DFT results

PBEsol+D3 predicts that SiGe3O8 (P1) (remark: doubtful: it includes the strain energy of another functional's geometry) has an energy of mixing from SiO2 and GeO2 in the P1 structure of 19.21 meV/atom.